Computed values

Task: estimate the r2SCAN result for cubic KNa2P (Fm-3m).
Answer: energy of formation -0.4 eV per atom

Task: estimate the HSE06 result for the (100) surface of Cu3In (I4/mmm) (9.5 Å film).
Answer: work function 4.2 eV

Task: estimate the BEEF-vdW result for a neutral Sn monovacancy in rhombohedral CsRbSn2O3 (R-3m) (supercell size: 28 atoms) (remark: doubtful: the moment doesn't fit the electron count, so bands are partly filled on this k-mesh).
Answer: net spin moment of the cell 0.604 μB and largest spin moment on one atom 0.046 μB

Task: estimate the vdW-DF3-opt1 result for a neutral Cu interstitial in Ba2Sr2Cu (P4/mmm) (30-atom cell).
Answer: density of states within about 0.4 eV of the Fermi level 1.082 states/eV per atom